DFT results

crystal	symmetry	theory	remark	surface energy [J/m2]
cubic potassium tantalum telluride K₃TaTe₄ (310) surface	I4̄3m	r2SCAN+rVV10	-	0.36
monoclinic C₁₄S₄F₈ (001) surface	P2₁/c	r2SCAN+D4	-	0.08
cubic Li₂B₁₂H₁₂ (201) surface	Fm3̄	r2SCAN	perhaps lowered by a distortion	0.06
cubic ordered Mg₀.₇₅Zn₀.₂₅S (331) surface	P4̄3m	r2SCAN	-	0.82